First-principles data

MnP-type palladium monogermanide in Pnma, (110) facet, 9.1 Å thin film / r2SCAN+SOC (remark: doubtful: it includes the strain energy of another functional's geometry) / surface energy σ 1.28 J/m²
Be₃ZnCd₂Se₃Te₃ in P31m / sX-LDA / calculated bandgap 2.09 eV
Heusler TaCo₂Al, Nb at the Al position (Nb(Al)), 1/8 substitution / r²SCAN / substitution energy E_sub 1.95 eV
Cd3HgTe4 in P-4m2, Se substituting for Te (next to 2 Cd and 2 Hg), 6.25% Se / HSE06 (remark: doubtful: differences from other cells or methods may come from unequal k-meshes, smearings or other settings) / calculated largest energy gap near the Fermi level 1.023 eV / calculated occupied-unoccupied gap 1.023 eV; vs measured: Cd0.75Hg0.25Te (alloy, F-43m): optical gap = 1.15 eV (film, electrodeposited as x = 0.72, annealed at 300 C with Hg loss, optical absorption)
CrAl₃, (0001)-oriented slab, approx. thickness 9 Å, In instead of the outermost Al / HSE12s / electronic DOS in a window of about ±0.2 eV centered on the Fermi energy 0.266 states/eV per atom / spin polarization near EF -67.37 % / maximum site-projected spin moment 3.847 μ_B
Ga₃PAs₂ in Cmc2₁, (010) facet, 10.2 Å thin film / r2SCAN+SOC (remark: doubtful: it includes the strain energy of another functional's geometry) / surface energy σ 0.62 J/m²
strontium trisulfide in Aea2, (010) facet, 16.1 Å thin film / HSE06 / surface energy σ 0.26 J/m²
Ti₃In, (10-10)-oriented slab, approx. thickness 10 Å, Al instead of the outermost In / GGA-PBEsol / electronic DOS in a window of about ±0.2 eV centered on the Fermi energy 1.478 states/eV per atom / spin polarization near EF 4.72 % / maximum site-projected spin moment 0.514 μ_B
Cu₂HgGeS₃Se in Cm, (010) facet, 7.8 Å thin film / r²SCAN / calculated Eg^dir 1.359 eV
Ta2WMoS8 in P3m1, V substituting for Ta (site 1 of 2), 1 in 6 / HSE06 (remark: doubtful: the run may have ended in a false, metastable or unconverged electronic or spin state) / electronic DOS in a window of about ±0.4 eV centered on the Fermi energy 0.109 states/eV per atom / spin polarization near EF 3.62 % / total spin moment per cell 0.430 μ_B
CaMnF6 in C2/m / r2SCAN+rVV10 / magnetization M 0.38 μB per atom
MgZn5SSe5 in Cm, Ga substituting for Zn (site 1 of 5), 1 in 15 / HSE06 / calculated largest energy gap near the Fermi level 2.174 eV / calculated occupied-unoccupied gap 0.000 eV
alpha-PbO2 in Pbcn, Fe substituting for Pb, 25% Fe / HSE06 (remark: doubtful) / calculated largest energy gap near the Fermi level 0.768 eV; vs measured: undoped PbO2 (β, P42/mnm): optical gap = 1.7 eV
HfNb₅C₄ in C2/m / SevenNet-0 (machine-learned potential) / K0 232 GPa
MoMnIr₂ in P4/mmm, neutral O interstitial (Oᵢ), 32-atom host supercell / GGA-PBEsol (remark: doubtful: the result may have an error that comes from the set-up or the analysis) / maximum site-projected spin moment 1.617 μ_B
Mg3Sc2Au2Zn in P-4m2, Hg substituting for Zn, 1 in 4 / rVV10 / electronic DOS in a window of about ±0.4 eV centered on the Fermi energy 0.528 states/eV per atom
InGa₅Te₄S₂ in Cm, isolated sheet, layer count 2 / rVV10 (remark: doubtful) / ionisation energy 5.40 eV
Sc2RuSn in P4/mmm / MACE-MPA-0 (machine-learned potential) / enthalpy of formation -0.63 eV atom⁻¹
RbNa2AuO2 in Pnnm, Ca substituting for Na, 1 in 16 / r2SCAN+rVV10 (remark: doubtful) / total spin moment per cell 0.000 μ_B / maximum site-projected spin moment 0.000 μ_B
Lu4SnGeTe2 in I-4 / LDA (remark: doubtful: it includes the strain energy of another functional's geometry) / enthalpy of formation -0.36 eV atom⁻¹
bcc elemental iron / r2SCAN+rVV10 / electronic DOS in a window of about ±0.4 eV centered on the Fermi energy 0.756 states/eV per atom / spin polarization near EF -61.11 % / maximum site-projected spin moment 2.775 μ_B; vs measured: ordered moment = 2.2 μB (bcc, for Fe, 0 K, neutron diffraction)
Sc₂I₃ in C2/m, neutral I vacancy (V(I)) (site 1 of 3), 30-site supercell, μ_Sc at the Sc-rich limit / rVV10 / E_f 1.10 eV
Mg2Ir3Sb in P-3m1, (10-10) surface, 11.5 Å film / HSE06 / calculated bandgap 0.00 eV
CsGeTaS₅ in P-1, (010) facet, 13.2 Å thin film / HSE06 / calculated Eg^dir 2.092 eV